First-principles data

crystal & symmetry & system & experiment & functional & remark & result \\
\hline
MgSiN2 & P3m1 & - & - & PBE+D3(BJ) & - & volume 10.8 Å³ per atom \\
21R-silicon carbide & - & +1.6% biaxial strain in the (0001) plane & unstrained SiC (α, P63mc): electron mass 0.62 m_e (weighted average over directions) & GFN1-xTB (tight binding) & - & electron effective mass 0.58 electron masses \\
cadmium manganese selenide (CdMnSe$_2$) & Cm & +0.8% biaxial strain in the (010) plane & - & GGA-PBEsol & - & volume 26.0 Å³ per atom \\
platinum molybdenum telluride (PtMo$_3$Te$_8$) & Pmm2 & - & - & LDA & - & density of states within about 0.4 eV of the Fermi level 0.391 states/eV per atom \\
SnBi & I-4m2 & - & - & GGA-PBE & without LO-TO splitting & highest zone-center phonon 82 cm⁻¹ \\
Al$_4$TeSe$_2$S & - & 2D sheet, +3% biaxial strain in its plane & - & LDA & - & mean distance to the nearest neighbour 2.442 Å; height between the outermost atoms 5.013 Å; shortest distance from Te to its first shell of neighbours 2.640 Å; longest distance from Te to its first shell of neighbours 2.670 Å \\
Li$_3$In intermetallic & Fm-3m & +3% uniaxial strain along [110] & - & LAK & - & density of states within about 0.2 eV of the Fermi level 0.372 states/eV per atom; mean Fermi velocity 9.152 10⁵ m/s \\
ordered Sn$_{0.5}$Ge$_{0.5}$ & P6$_3$/mmc & - & - & GFN1-xTB (tight binding) & doubtful: it relaxed to a cell whose proportions differ from the given one's by over 8% & elastic Debye temperature 249.4 K \\
ordered CdS$_{0.5}$Se$_{0.5}$ & Pmn2$_1$ & - & - & PET-MAD-S 1.6 (machine-learned potential) & - & volume 27.0 Å³ per atom \\
Hf2SnGeO8 & Immm & -2.4% biaxial strain in the (001) plane & - & r2SCAN+rVV10 & - & electron effective mass 0.41 electron masses \\
scandium niobium selenide (ScNbSe$_4$) & P-6m2 & - & - & LDA & - & density of states within about 0.2 eV of the Fermi level 1.043 states/eV per atom \\
Mg$_4$HgS$_3$Se$_2$ & R3m & - & - & MACE-MPA-0 (machine-learned potential) & - & shear modulus (Hill average) 15.44 GPa; Young's modulus (Hill average) 41.97 GPa; elastic constant C11 77.45 GPa; elastic constant C12 38.89 GPa; elastic constant C13 33.75 GPa; elastic constant C33 78.96 GPa \\
Fe$_2$Co intermetallic & Fmmm & -1.5% biaxial strain in the (010) plane & - & LDA & - & magnetic moment 2.27 μB per atom \\
Fe$_2$Ni$_3$ intermetallic & P-3m1 & - & - & EAM (force field) & - & lowest optical phonon at the zone centre (negative if imaginary) 24.87 cm⁻¹ \\
Ni$_8$PI & P-4 & on the lattice of Pd8PI & - & LDA & - & magnetic moment 0.29 μB per atom \\
Mg4GeSiO8 & C2/m & - & - & r²SCAN & doubtful & hole mass (harmonic mean over directions) 3.263 m_e \\